Computed values

formula & theory & remark & reaction enthalpy at 298 K [kJ/mol] & Gibbs energy of reaction at 100 °C and 1 bar [kJ/mol] & Gibbs energy of reaction at 200 °C and 1 bar [kJ/mol] & Gibbs energy of reaction at 300 °C and 1 bar [kJ/mol] & Gibbs energy of reaction at 400 °C and 1 bar [kJ/mol] \\
\hline
gas-phase formation of WOI$_{4}$ and HF from WOFI$_{3}$ and HI by protonolysis & ωB97M-V//ωB97X-D3(BJ) & this method missed its lab check on transition metals' reaction enthalpies & 33.0 & 39.8 & 42.1 & 44.5 & 47.0 \\